First-principles data

Calculations on an isolated pair of neutral S and Co atoms (lowest electronic state found, spin-unrestricted) with scalar-relativistic r2SCAN yield a net number of unpaired spins (1.2 Å apart) of 3, a net number of unpaired spins (1.3 Å apart) of 3, a net number of unpaired spins (1.4 Å apart) of 3, a net number of unpaired spins (1.5 Å apart) of 3, a net number of unpaired spins (1.6 Å apart) of 3 and a net number of unpaired spins (1.8 Å apart) of 3.
Calculations on CH2CHC adsorbed on Si-terminated TaSi2(10-12) with optB88-vdW//rev-vdW-DF2 (remark: the same calculation in rev-vdW-DF2 missed its lab check; the surface itself rearranges) yield a formation energy (against CH4(g) and H2(g)) of 2.58 eV.